DFT results

Task: estimate the r2SCAN + transition-state theory result for interstitial hydrogen in amorphous indium aluminum zinc oxide (In:Al:Zn = 3:1:2) (154-atom supercell, sample 6) (remark: a learned potential made the glass; the activation energy is too high, to judge by measurements on In-Ga-Zn oxides).
Answer: Arrhenius activation energy of the defect diffusivity (q = +1, 100–400 °C) 1.08 eV and base-10 logarithm of the diffusivity prefactor D0 in cm²/s in the +1 charge state, 100–400 °C -1.4

Task: estimate the HISS + transition-state theory with r2SCAN prefactors result for interstitial H in amorphous In2O3 (in cells of 150 atoms) (150-atom supercell, sample 3) (remark: a learned potential made the glass; the activation energy is too high, to judge by measurements on In-Ga-Zn oxides).
Answer: Arrhenius activation energy of the defect diffusivity (q = +1, 100–400 °C) 1.16 eV and base-10 logarithm of the diffusivity prefactor D0 in cm²/s in the +1 charge state, 100–400 °C -2.8